First-principles data

Task: estimate the B3LYP-D4/C-PCM result for the second transition state in the aqueous cleavage of the Sc-N bond of Sc(OH)2(H2O)-NHSc(OH)2(H2O) (a cluster model of ScN) by H2O2 (keeping its O-O bond) (3 further explicit waters, etchant at 1 mol/L, a path on which the metal first binds the new group; at this point: Sc-N breaks and H transfer).
Answer: Sc–N distance to the leaving group 2.855 Å and magnitude of the unstable-mode frequency 188 cm⁻¹

Q: What does ωB97X-D3(BJ) give for the reactant complex of the gas-phase ligand exchange Sc(N(CH3)2)3 + SiH2Cl2 → Sc(N(CH3)2)2Cl + SiH2ClN(CH3)2 (singlet)?
A: The Sc–N distance (bond broken in the reaction) is 2.21 Å, the scandium-nitrogen bond order from Mayer analysis for the bond that the reaction breaks is 0.38, the Si–Cl distance (bond broken in the reaction) is 2.10 Å, the silicon-chlorine bond order from Mayer analysis for the bond that the reaction breaks is 1.09, the Sc–Cl separation for the bond created by the reaction is 3.98 Å and the Mayer bond order of the Sc–Cl bond formed in the reaction is 0.04.